Formula & Symmetry & Theory & Result & experimental value \\
\hline
Pd3Ag2AuO6 & P2/m & DFT-HSE06 & volume 13.7 Å³ per atom & - \\
anti-CdI2-type Ta2C & - & LAK & formation energy -0.73 eV per atom & formation enthalpy -197.5 kJ/mol (298 K) \\